DFT results

According to PBE, a sheet of ZrSe2 (+2.4% uniaxial strain along a shortest lattice vector) has an E(ε) − E(0) of 4.375 meV per atom and a uniaxial stress (tension positive) of 1.386 N/m. At the PBEsol level, zinc blende beryllium selenide (F-43m, No. 216) (uniaxially strained by -1% along [110]) shows an E(ε) − E(0) of 0.776 meV per atom and a σ_uniaxial (tensile > 0) of -1.411 GPa. According to PBE+D3(BJ), kesterite-type copper zinc tin selenide (-2.25% biaxial strain in (001), no Poisson relaxation) has an E(ε) − E(0) of 10.67 meV per atom and an average in-plane normal stress (+ tensile, − compressive) of -3.395 GPa. At the PBE+D3(BJ) level, NaCl-type barium monoselenide (biaxially strained by +1.5% in the (001) plane) shows an E(ε) − E(0) of 4.788 meV per atom and an average in-plane normal stress (+ tensile, − compressive) of 1.366 GPa. At the SevenNet-l3i5 (machine-learned potential) level, stannite Cu2HgSnSe4 (I-42m) (+3% uniaxial strain along [001]) shows an E(ε) − E(0) of 2.224 meV per atom and a σ_uniaxial (tensile > 0) of 0.966 GPa. At the PET-OMat-S (machine-learned potential) level, In2Cu (Fm-3m) (+1.6% uniaxial strain along [001]) shows an E(ε) − E(0) of 0.971 meV per atom and a σ_uniaxial (tensile > 0) of 0.896 GPa. At the MACE-MPA-0 (machine-learned potential) level, GeSi2N4 (Pm, No. 6) ([010]–[100] shear strain: +1.5%) shows an E(ε) − E(0) of 0.689 meV per atom and a tangential stress of 1.309 GPa. At the rev-vdW-DF2 level, CsSnBrI2 perovskite (P4/mmm) (-0.75% biaxial strain in the (001) plane) (remark: doubtful) shows an E(ε) − E(0) of 0.747 meV per atom. According to PET-OMat-S (machine-learned potential), a sheet of HfSeTe (biaxial in-plane strain ε = +1.5%) has an E(ε) − E(0) of 3.976 meV per atom and a mean in-plane 2D stress (positive = tensile) of 0.962 N/m. According to r2SCAN, CuAu-ordered Ga2AsSb (P-4m2, No. 115) (biaxially strained by +2.4% in the (001) plane) has an E(ε) − E(0) of 9.181 meV per atom and an average in-plane normal stress (+ tensile, − compressive) of 2.295 GPa. At the GFN1-xTB (tight binding) level, SnSi3C4 (P-43m) (-1.6% uniaxial strain along [111]) shows an E(ε) − E(0) of 3.381 meV per atom and a σ_uniaxial (tensile > 0) of -5.817 GPa. At the LDA level, GeSi7 (P-43m, No. 215) (biaxially strained by -3.6% in the (001) plane) shows an E(ε) − E(0) of 29.11 meV per atom and an average in-plane normal stress (+ tensile, − compressive) of -6.558 GPa.